{"compound": "Cu2CdSnSe3Te", "space_group": "Cm, no. 8", "system": "-1% isotropic strain within the (010) plane", "method": "BEEF-vdW", "cell volume per atom [Å3/atom]": 27.2}